DFT results

## ordered Hf0.5Zr0.5Si in Pmm2
PBEsol results
density ρ: 7.660 g cm⁻³
average nearest-neighbor distance: 2.613 Å
a: 3.758 Å
cell parameter along the b axis: 14.91 Å
lattice constant c: 5.043 Å
mean distance between the Zr site and its first-shell neighbors: 2.922 Å